Computed values

- Pb5 S1 Se3 Te1 [Imm2]: SevenNet-l3i5 (machine-learned potential) (remark: doubtful: the cell and its end members may not have kept one structure) ΔE_mix vs. Immm Pb5SSe4 and Immm Pb5STe4 8.743 meV atom⁻¹
- Pb5 S1 Se2 Te2 [Imm2]: HSE06 hybrid DFT (remark: doubtful: the cell and its end members may not have kept one structure) ΔE_mix vs. Immm Pb5SSe4 and Immm Pb5STe4 16.90 meV atom⁻¹